Simulation summary

Nb₂MoVS₈ [P6̄m2], Br_S (site 2 of 4), 1 in every 24 substituted by TASK → near-Fermi-level density of states (DOS, window half-width ≈ 0.4 eV) 0.342 states/eV per atom, spin polarisation of the electronic states near the Fermi level -25.22 %, net spin magnetic moment per cell 8.025 Bohr magnetons, largest atomic spin magnetic moment 1.301 Bohr magnetons